Simulation summary

Q: What does MS-B86bl give for C4H3BrN2 in #14?
A: The electron effective mass is 4.23 mₑ.

Task: estimate the TASK result for C8O4Se2 in #29.
Answer: electron effective mass 3.39 mₑ

Task: estimate the HSE06 result for Rb2LaSbTe3S in #6 (remark: doubtful).
Answer: electron effective mass 0.31 mₑ

Q: What does LDA give for C13H11Br2N2Sb in #8 (+1% biaxial strain in the (001) plane) (remark: doubtful: the cell may not be fully relaxed)?
A: The electron effective mass is 3.94 mₑ.

Q: What does PBEsol+D3(BJ) give for CaS2C2O6H6 in #148 (on the lattice of CaS2C2O6F6)?
A: The electron effective mass is 0.86 mₑ.

Task: estimate the PBEsol result for Cd3ZnTe4 in R3m.
Answer: electron effective mass 0.06 mₑ

Task: estimate the r2SCAN result for Sc2GeO4 in #166 (at 4.5 GPa).
Answer: electron effective mass 0.62 mₑ

Q: What does r2SCAN+rVV10 give for TiCl2 in #42 (remark: doubtful)?
A: The electron effective mass is 1.15 mₑ.

Q: What does PBEsol give for MgGaSiN3 in #9?
A: The electron effective mass is 0.30 mₑ.

Q: What does mBJ give for InO in #71?
A: The electron effective mass is 0.23 mₑ.

Q: What does N12 give for C4H12P10S8 in P-1 (at 2 GPa)?
A: The electron effective mass is 1.42 mₑ.

Q: What does PBEsol give for CsKIn2O2 in #8?
A: The electron effective mass is 0.44 mₑ.

Q: What does TM give for CuGa2PS2 in I-4m2 (+4.5% uniaxial strain along [001]) (remark: doubtful: the cell isn't fully relaxed)?
A: The electron effective mass is 0.16 mₑ.

Task: estimate the LDA result for KCNS in Pbcm.
Answer: electron effective mass 0.79 mₑ

Task: estimate the LDA result for KRb3Li4Te4 in #107 (-1.5% biaxial strain in the (001) plane).
Answer: electron effective mass 0.23 mₑ

Q: What does r2SCAN+D3(BJ) give for C6HF5O in #9 (-2% uniaxial strain along [100])?
A: The electron effective mass is 0.65 mₑ.

Q: What does GAM give for RbTlSc2Te4 in #187?
A: The electron effective mass is 0.92 mₑ.

Q: What does LAK give for Sc2Ge2O7 in C2/m (on the lattice of Sc2Si2O7)?
A: The electron effective mass is 0.55 mₑ.

Task: estimate the rev-vdW-DF2 result for hexagonal GaS (+0.75% uniaxial strain along [11-20]).
Answer: electron effective mass 0.18 mₑ

Q: What does r2SCAN give for Fr2HfCl6 in #164?
A: The electron effective mass is 2.24 mₑ.

Task: estimate the r2SCAN result for ordered Rb0.4Na0.6Br in #12 (-1% uniaxial strain along [001]).
Answer: electron effective mass 0.37 mₑ

Q: What does LDA give for MgGa2SnO6 in P-3m1 (remark: doubtful: it relaxed to a cell whose proportions differ from the given one's by over 8%)?
A: The electron effective mass is 0.20 mₑ.

Q: What does rSCAN give for elpasolite Cs2NaYBr6 (+1.6% biaxial strain in the (001) plane, other dimensions held)?
A: The electron effective mass is 1.43 mₑ.

Task: estimate the r2SCAN result for Bi3O4Br in #123.
Answer: electron effective mass 0.28 mₑ